Relaxed structures from a DFT study of Sb on Ge's site at the 90° Shockley partial in Ge (Fd-3m)

They can include metastable forms and reference structures, such as a clean host or a free molecule. Learned potentials proposed many of the starting structures, and made any amorphous part.

The defect in the dipole's cell (Ge575Sb, charge -1), relaxed in r2SCAN:
576
Lattice="19.6666 -19.7399 -0.006 21.9507 19.7399 -0.0039 0 0 16.0607" pbc="T T T"
Ge 17.184 -13.565 0.034
Ge 24.106 -13.559 0.038
Ge 19.495 -12.741 0.03
Ge 26.371 -12.688 0.032
Ge 12.45 -10.296 0.025
Ge 7.801 -6.951 0.048
Ge 10.131 -6.045 0.044
Ge 32.072 3.485 0.035
Ge 32.067 6.018 0.029
Ge 34.4 6.936 0.032
Ge 27.412 9.459 0
Ge 22.746 10.283 -0.006
Ge 29.754 10.284 0.025
Ge 15.835 12.707 0.019
Ge 22.713 12.745 0.029
Ge 18.105 13.571 0.028
Ge 25.025 13.567 0.041
Ge 21.939 -16.857 0.087
Ge 17.284 -16.027 0.068
Ge 10.121 -3.521 0.068
Ge 33.164 -2.996 0.062
Ge 5.28 -2.87 0.105
Ge 39.632 -0.413 0.146
Ge 36.928 2.868 0.07
Ge 9.04 3.031 0.116
Ge 4.541 3.729 0.095
Ge 18.009 16.024 0.07
Ge 24.925 16.028 0.08
Ge 20.279 16.865 0.079
Ge 2.595 0.423 0.18
Ge 37.271 0.407 0.177
Ge 32.655 -0.602 0.301
Ge 4.948 -0.409 0.256
Ge 9.49 0.653 0.544
Ge 11.862 0.67 1.495
Ge 30.33 -0.619 1.607
Ge 16.436 -0.415 1.778
Ge 29.776 -10.221 1.947
Ge 27.521 -6.186 1.938
Ge 20.761 -3.705 1.922
Ge 27.582 -3.748 1.916
Ge 13.726 -3.632 1.901
Ge 29.885 -3.013 1.896
Ge 16.127 -2.866 1.902
Ge 23.088 -2.862 1.923
Ge 23.323 -0.405 1.893
Ge 18.792 0.413 1.852
Ge 25.652 0.437 1.88
Ge 19.092 2.865 1.903
Ge 26.048 2.88 1.929
Ge 12.306 3.052 1.868
Ge 21.424 3.709 1.921
Ge 28.448 3.669 1.949
Ge 14.618 3.757 1.885
Ge 14.677 6.197 1.927
Ge 16.978 7 1.947
Ge 10.121 7.105 1.944
Ge 13.666 -13.599 2.048
Ge 20.663 -13.564 2.043
Ge 15.991 -12.753 2.036
Ge 22.955 -12.733 2.039
Ge 15.967 -10.279 2.004
Ge 22.915 -10.278 1.999
Ge 18.296 -9.459 1.995
Ge 11.287 -9.428 2.034
Ge 25.205 -9.434 1.99
Ge 32.089 -7.094 1.95
Ge 18.327 -6.994 1.958
Ge 25.222 -6.991 1.957
Ge 11.302 -6.917 2.04
Ge 20.655 -6.167 1.955
Ge 34.354 -6.228 2.022
Ge 13.66 -6.118 1.958
Ge 28.531 6.143 1.982
Ge 21.54 6.171 1.953
Ge 30.903 6.91 2.029
Ge 23.87 6.998 1.966
Ge 17 9.445 1.982
Ge 30.92 9.421 2.033
Ge 23.907 9.463 1.999
Ge 12.435 10.234 1.953
Ge 19.291 10.287 1.993
Ge 26.237 10.281 2.012
Ge 19.254 12.742 2.029
Ge 26.214 12.753 2.043
Ge 21.548 13.571 2.041
Ge 18.481 -16.851 2.083
Ge 20.771 -16.02 2.084
Ge 6.59 -6.148 2.061
Ge 34.291 -3.793 2.065
Ge 6.513 -3.673 2.098
Ge 36.523 -2.881 2.076
Ge 8.83 -2.769 2.114
Ge 40.749 0.426 2.148
Ge 33.369 2.756 2.075
Ge 5.691 2.896 2.112
Ge 35.69 3.665 2.067
Ge 7.911 3.828 2.111
Ge 7.851 6.259 2.051
Ge 21.444 16.027 2.079
Ge 23.735 16.857 2.093
Ge 1.48 -0.418 2.176
Ge 36.139 -0.431 2.201
Ge 33.727 0.295 2.31
Ge 6.061 0.445 2.285
Ge 8.437 -0.325 2.479
Ge 12.923 -0.311 3.58
Ge 29.235 0.32 3.664
Ge 26.842 -0.41 3.82
Ge 15.318 0.425 3.759
Ge 28.63 -7.022 3.947
Ge 30.944 -6.315 3.942
Ge 30.945 -3.914 3.912
Ge 17.274 -3.701 3.918
Ge 24.212 -3.689 3.93
Ge 19.631 -2.876 3.926
Ge 26.527 -2.859 3.913
Ge 12.557 -2.762 3.9
Ge 19.896 -0.42 3.877
Ge 22.237 0.431 3.904
Ge 29.631 2.771 3.926
Ge 15.665 2.872 3.886
Ge 22.551 2.884 3.931
Ge 17.983 3.697 3.913
Ge 24.911 3.713 3.942
Ge 11.257 3.936 3.901
Ge 11.262 6.338 3.939
Ge 13.577 7.038 3.941
Ge 17.185 -13.561 4.048
Ge 19.497 -12.738 4.044
Ge 26.373 -12.686 4.047
Ge 12.453 -10.289 4.041
Ge 19.462 -10.277 4.008
Ge 26.34 -10.252 4.002
Ge 14.792 -9.453 4.008
Ge 21.772 -9.447 4.001
Ge 28.629 -9.439 3.958
Ge 14.821 -6.968 3.971
Ge 21.801 -6.987 3.967
Ge 17.173 -6.168 3.961
Ge 24.111 -6.147 3.961
Ge 32.074 6.038 4.047
Ge 18.089 6.156 3.95
Ge 25.022 6.179 3.974
Ge 34.406 6.946 4.048
Ge 20.4 6.995 3.964
Ge 27.375 6.984 3.992
Ge 13.58 9.456 3.962
Ge 20.434 9.455 3.996
Ge 27.41 9.464 4.021
Ge 15.869 10.272 3.991
Ge 22.746 10.284 4.009
Ge 29.754 10.286 4.041
Ge 15.835 12.707 4.028
Ge 22.714 12.745 4.042
Ge 18.105 13.571 4.04
Ge 21.942 -16.855 4.099
Ge 17.288 -16.023 4.081
Ge 24.108 -13.557 4.053
Ge 7.8 -6.949 4.064
Ge 10.131 -6.044 4.06
Ge 10.12 -3.521 4.084
Ge 33.169 -3.008 4.094
Ge 5.283 -2.87 4.118
Ge 36.932 2.873 4.084
Ge 9.039 3.031 4.131
Ge 32.085 3.516 4.055
Ge 4.543 3.73 4.108
Ge 25.026 13.568 4.055
Ge 18.007 16.023 4.08
Ge 24.927 16.028 4.092
Ge 20.279 16.865 4.09
Ge 39.633 -0.413 4.154
Ge 2.605 0.425 4.185
Ge 37.273 0.413 4.186
Ge 4.954 -0.409 4.265
Ge 32.702 -0.624 4.45
Ge 9.488 0.653 4.56
Ge 11.858 0.67 5.511
Ge 30.364 -0.634 5.581
Ge 16.431 -0.415 5.796
Ge 20.772 -3.7 5.936
Ge 27.597 -3.732 5.923
Ge 13.725 -3.631 5.917
Ge 29.913 -3.022 5.905
Ge 16.125 -2.865 5.918
Ge 23.105 -2.856 5.935
Ge 23.391 -0.403 5.89
Ge 18.785 0.416 5.873
Ge 25.755 0.422 5.86
Ge 19.09 2.867 5.92
Ge 26.071 2.872 5.938
Ge 12.304 3.051 5.884
Ge 28.478 3.634 5.947
Ge 21.422 3.712 5.939
Ge 14.617 3.757 5.902
Ge 14.677 6.196 5.944
Ge 15.972 -10.273 6.02
Ge 22.92 -10.272 6.013
Ge 29.777 -10.218 5.963
Ge 18.301 -9.454 6.011
Ge 25.21 -9.428 6.005
Ge 32.087 -7.078 5.96
Ge 18.333 -6.989 5.973
Ge 25.232 -6.982 5.971
Ge 20.663 -6.162 5.97
Ge 27.532 -6.172 5.951
Ge 34.362 -6.241 6.037
Ge 13.66 -6.116 5.974
Ge 28.543 6.121 5.988
Ge 21.538 6.173 5.97
Ge 30.905 6.916 6.046
Ge 16.977 7 5.961
Ge 23.868 7.001 5.984
Ge 10.121 7.107 5.96
Ge 17 9.444 5.993
Ge 30.919 9.426 6.049
Ge 23.906 9.465 6.015
Ge 12.433 10.247 5.967
Ge 19.292 10.285 6.007
Ge 26.235 10.286 6.029
Ge 19.256 12.74 6.041
Ge 18.488 -16.847 6.094
Ge 20.777 -16.016 6.097
Ge 13.674 -13.587 6.063
Ge 20.668 -13.559 6.057
Ge 15.998 -12.745 6.051
Ge 22.96 -12.728 6.053
Ge 11.288 -9.426 6.05
Ge 11.302 -6.916 6.056
Ge 6.589 -6.147 6.077
Ge 34.307 -3.811 6.084
Ge 6.511 -3.672 6.114
Ge 36.534 -2.886 6.092
Ge 8.828 -2.769 6.13
Ge 40.775 0.432 6.143
Ge 33.387 2.773 6.091
Ge 5.69 2.897 6.127
Ge 35.705 3.679 6.082
Ge 7.91 3.829 6.127
Ge 7.851 6.261 6.066
Ge 26.213 12.757 6.06
Ge 21.55 13.57 6.053
Ge 21.449 16.026 6.089
Ge 23.739 16.857 6.104
Ge 1.496 -0.417 6.179
Ge 36.191 -0.43 6.224
Ge 6.058 0.445 6.301
Ge 33.81 0.328 6.381
Ge 8.434 -0.325 6.495
Ge 12.919 -0.311 7.596
Ge 29.34 0.293 7.726
Ge 26.912 -0.408 7.837
Ge 15.313 0.426 7.775
Ge 30.965 -3.892 7.939
Ge 17.278 -3.699 7.932
Ge 24.228 -3.682 7.943
Ge 19.637 -2.873 7.937
Ge 26.548 -2.852 7.928
Ge 12.555 -2.762 7.916
Ge 19.917 -0.418 7.88
Ge 22.27 0.427 7.896
Ge 29.656 2.761 7.941
Ge 15.663 2.872 7.902
Ge 22.56 2.882 7.94
Ge 17.98 3.7 7.929
Ge 24.922 3.707 7.948
Ge 11.256 3.936 7.917
Ge 19.467 -10.271 8.023
Ge 26.344 -10.247 8.017
Ge 14.795 -9.449 8.023
Ge 21.778 -9.442 8.016
Ge 28.633 -9.43 7.973
Ge 14.823 -6.965 7.985
Ge 21.809 -6.982 7.981
Ge 28.637 -7.009 7.963
Ge 30.951 -6.297 7.96
Ge 17.176 -6.165 7.975
Ge 24.119 -6.14 7.975
Ge 18.087 6.159 7.966
Ge 25.027 6.173 7.984
Ge 11.261 6.338 7.955
Ge 13.576 7.042 7.955
Ge 20.398 6.998 7.98
Ge 27.381 6.974 7.996
Ge 13.579 9.462 7.975
Ge 20.433 9.457 8.013
Ge 27.412 9.458 8.03
Ge 15.873 10.264 8.005
Ge 22.744 10.286 8.025
Ge 15.843 12.696 8.042
Ge 21.941 -16.854 8.115
Ge 17.301 -16.015 8.095
Ge 17.194 -13.554 8.063
Ge 24.109 -13.554 8.068
Ge 19.504 -12.732 8.059
Ge 26.375 -12.682 8.062
Ge 12.456 -10.284 8.056
Ge 7.799 -6.948 8.079
Ge 10.13 -6.044 8.076
Ge 10.118 -3.521 8.099
Ge 33.202 -3.008 8.107
Ge 5.281 -2.87 8.134
Ge 36.949 2.882 8.097
Ge 9.038 3.032 8.147
Ge 32.099 3.526 8.069
Ge 4.543 3.732 8.124
Ge 32.081 6.046 8.062
Ge 34.413 6.952 8.064
Ge 29.753 10.287 8.057
Ge 22.713 12.747 8.059
Ge 18.111 13.565 8.053
Ge 25.025 13.569 8.072
Ge 18.021 16.016 8.092
Ge 24.925 16.03 8.109
Ge 20.29 16.863 8.102
Ge 39.686 -0.411 8.152
Ge 2.599 0.425 8.201
Ge 37.356 0.429 8.176
Ge 4.949 -0.408 8.282
Ge 32.796 -0.615 8.473
Ge 9.485 0.653 8.576
Ge 11.856 0.67 9.528
Ge 30.478 -0.617 9.695
Ge 16.436 -0.415 9.805
Ge 20.775 -3.698 9.947
Ge 27.614 -3.72 9.943
Ge 13.726 -3.631 9.932
Ge 29.931 -2.996 9.934
Ge 16.127 -2.864 9.931
Ge 23.109 -2.856 9.945
Ge 23.4 -0.403 9.895
Ge 18.793 0.415 9.876
Ge 25.766 0.418 9.86
Ge 19.093 2.867 9.932
Ge 26.076 2.87 9.948
Ge 12.304 3.051 9.899
Ge 28.48 3.641 9.949
Ge 21.426 3.71 9.948
Ge 14.616 3.758 9.916
Ge 15.976 -10.268 10.035
Ge 22.923 -10.27 10.029
Ge 29.777 -10.216 9.978
Ge 18.304 -9.45 10.025
Ge 25.213 -9.423 10.021
Ge 32.087 -7.075 9.977
Ge 18.336 -6.986 9.987
Ge 25.237 -6.976 9.987
Ge 34.369 -6.254 10.048
Ge 20.665 -6.159 9.983
Ge 27.538 -6.162 9.969
Ge 13.66 -6.116 9.988
Ge 28.545 6.124 9.998
Ge 14.676 6.198 9.958
Ge 21.54 6.172 9.983
Ge 16.977 7.002 9.979
Ge 23.871 6.998 9.994
Ge 10.121 7.109 9.975
Ge 17 9.446 10.013
Ge 23.906 9.463 10.029
Ge 12.433 10.249 9.982
Ge 19.292 10.286 10.024
Ge 26.237 10.28 10.042
Ge 18.487 -16.847 10.113
Ge 20.777 -16.016 10.115
Ge 13.685 -13.578 10.078
Ge 20.669 -13.559 10.074
Ge 16.007 -12.738 10.066
Ge 22.961 -12.726 10.069
Ge 11.289 -9.426 10.066
Ge 11.303 -6.916 10.071
Ge 6.588 -6.147 10.092
Ge 34.323 -3.832 10.094
Ge 6.509 -3.672 10.13
Ge 36.547 -2.896 10.1
Ge 8.827 -2.769 10.146
Ge 33.414 2.785 10.093
Ge 5.689 2.897 10.143
Ge 35.722 3.692 10.096
Ge 7.909 3.829 10.142
Ge 7.851 6.261 10.082
Ge 30.908 6.915 10.061
Ge 30.92 9.425 10.064
Ge 19.255 12.74 10.06
Ge 26.213 12.754 10.074
Ge 21.549 13.571 10.071
Ge 21.448 16.027 10.108
Ge 23.738 16.858 10.123
Ge 1.494 -0.416 10.202
Ge 36.296 -0.432 10.192
Ge 40.772 0.43 10.171
Ge 6.053 0.445 10.318
Ge 33.98 0.371 10.324
Ge 8.431 -0.325 10.511
Ge 12.923 -0.311 11.61
Ge 29.251 0.335 11.703
Ge 15.319 0.425 11.787
Ge 17.278 -3.7 11.945
Ge 19.636 -2.875 11.949
Ge 26.535 -2.853 11.94
Ge 12.556 -2.762 11.93
Ge 19.913 -0.419 11.888
Ge 26.859 -0.405 11.874
Ge 22.261 0.427 11.899
Ge 15.665 2.872 11.915
Ge 17.983 3.698 11.942
Ge 11.256 3.936 11.931
Ge 19.465 -10.274 12.038
Ge 26.343 -10.247 12.032
Ge 14.794 -9.452 12.038
Ge 21.775 -9.444 12.031
Ge 28.632 -9.429 11.988
Ge 14.823 -6.967 12
Ge 21.805 -6.984 11.995
Ge 28.636 -7.007 11.979
Ge 30.952 -6.295 11.98
Ge 17.175 -6.166 11.989
Ge 24.115 -6.143 11.99
Ge 30.991 -3.888 11.95
Ge 24.219 -3.684 11.958
Ge 29.636 2.785 11.958
Ge 22.558 2.881 11.951
Ge 24.92 3.706 11.957
Ge 18.089 6.157 11.981
Ge 25.027 6.172 11.997
Ge 11.261 6.339 11.969
Ge 13.576 7.041 11.97
Ge 20.4 6.996 11.994
Ge 27.382 6.97 12.011
Ge 13.579 9.461 11.989
Ge 20.433 9.456 12.029
Ge 27.413 9.455 12.045
Ge 15.871 10.27 12.026
Ge 22.745 10.284 12.04
Ge 21.94 -16.854 12.132
Ge 17.293 -16.02 12.114
Ge 17.191 -13.559 12.08
Ge 24.108 -13.555 12.084
Ge 19.501 -12.735 12.075
Ge 26.374 -12.682 12.078
Ge 12.455 -10.289 12.071
Ge 7.799 -6.95 12.095
Ge 10.13 -6.045 12.091
Ge 10.119 -3.521 12.114
Ge 33.229 -2.992 12.099
Ge 36.94 2.874 12.117
Ge 32.096 3.507 12.077
Ge 4.542 3.731 12.14
Ge 32.08 6.031 12.072
Ge 34.411 6.946 12.078
Ge 29.754 10.285 12.072
Ge 15.838 12.704 12.067
Ge 22.712 12.746 12.075
Ge 18.108 13.567 12.072
Ge 25.025 13.568 12.086
Ge 18.016 16.018 12.113
Ge 24.924 16.029 12.125
Ge 20.286 16.864 12.122
Ge 5.28 -2.87 12.151
Ge 32.814 -0.587 12.25
Ge 39.672 -0.41 12.184
Ge 2.595 0.424 12.224
Ge 37.334 0.417 12.215
Ge 9.038 3.031 12.162
Ge 4.946 -0.408 12.301
Ge 9.486 0.652 12.59
Ge 11.859 0.67 13.542
Ge 16.438 -0.415 13.819
Ge 13.727 -3.631 13.946
Ge 16.128 -2.865 13.946
Sb 30.438 -0.539 13.877
Ge 23.356 -0.404 13.912
Ge 18.796 0.413 13.89
Ge 25.703 0.428 13.877
Ge 19.093 2.866 13.946
Ge 12.305 3.051 13.913
Ge 14.617 3.757 13.931
Ge 15.97 -10.276 14.05
Ge 22.915 -10.277 14.044
Ge 29.777 -10.218 13.992
Ge 18.299 -9.457 14.04
Ge 25.205 -9.434 14.036
Ge 32.087 -7.082 13.992
Ge 18.331 -6.991 14.002
Ge 25.221 -6.991 14.003
Ge 20.659 -6.164 13.998
Ge 27.519 -6.183 13.986
Ge 13.66 -6.118 14.003
Ge 20.767 -3.702 13.962
Ge 27.564 -3.744 13.961
Ge 29.892 -3.104 13.963
Ge 23.097 -2.859 13.961
Ge 26.058 2.874 13.966
Ge 28.461 3.639 13.973
Ge 21.426 3.708 13.962
Ge 28.54 6.122 14.018
Ge 14.677 6.197 13.972
Ge 21.54 6.171 13.997
Ge 16.978 7 13.994
Ge 23.871 6.997 14.009
Ge 10.121 7.107 13.989
Ge 16.999 9.446 14.03
Ge 23.907 9.463 14.043
Ge 12.434 10.244 13.996
Ge 19.292 10.286 14.04
Ge 18.483 -16.851 14.131
Ge 20.773 -16.019 14.131
Ge 13.672 -13.596 14.094
Ge 20.665 -13.563 14.09
Ge 15.995 -12.749 14.082
Ge 22.956 -12.732 14.085
Ge 11.288 -9.429 14.08
Ge 11.303 -6.918 14.085
Ge 34.358 -6.233 14.072
Ge 6.589 -6.148 14.107
Ge 34.305 -3.804 14.114
Ge 6.51 -3.672 14.145
Ge 36.536 -2.889 14.121
Ge 33.382 2.745 14.109
Ge 35.693 3.669 14.113
Ge 7.851 6.26 14.097
Ge 30.906 6.906 14.073
Ge 30.92 9.419 14.078
Ge 26.237 10.281 14.056
Ge 19.254 12.742 14.077
Ge 26.213 12.753 14.089
Ge 21.548 13.571 14.087
Ge 21.445 16.027 14.126
Ge 23.735 16.857 14.14
Ge 8.828 -2.769 14.161
Ge 1.485 -0.418 14.226
Ge 36.204 -0.435 14.219
Ge 40.758 0.427 14.201
Ge 5.689 2.897 14.159
Ge 7.91 3.828 14.157
Ge 33.835 0.297 14.302
Ge 6.055 0.444 14.334
Ge 8.433 -0.325 14.526
Ge 12.926 -0.311 15.624
Ge 15.322 0.425 15.803
Ge 12.558 -2.762 15.945
Ge 19.903 -0.421 15.91
Ge 26.695 -0.422 15.92
Ge 22.246 0.428 15.927
Ge 29 0.374 15.912
Ge 15.666 2.872 15.93
Ge 11.257 3.936 15.946
Ge 26.337 -10.255 16.048
Ge 21.769 -9.451 16.047
Ge 28.626 -9.442 16.003
Ge 14.82 -6.971 16.016
Ge 21.795 -6.992 16.012
Ge 28.625 -7.025 15.994
Ge 30.943 -6.336 15.999
Ge 17.173 -6.169 16.005
Ge 24.102 -6.154 16.007
Ge 30.952 -3.94 15.995
Ge 17.275 -3.702 15.961
Ge 24.195 -3.698 15.977
Ge 19.633 -2.877 15.967
Ge 26.506 -2.878 15.972
Ge 29.586 2.79 16.003
Ge 22.552 2.881 15.971
Ge 17.984 3.697 15.957
Ge 24.911 3.71 15.978
Ge 18.09 6.156 15.996
Ge 25.025 6.176 16.015
Ge 11.262 6.338 15.984
Ge 13.577 7.039 15.984
Ge 20.401 6.995 16.009
Ge 27.379 6.977 16.028
Ge 13.58 9.458 16.004
Ge 20.434 9.455 16.043
Ge 15.869 10.272 16.041
Ge 19.459 -10.28 16.054
Ge 14.789 -9.457 16.053
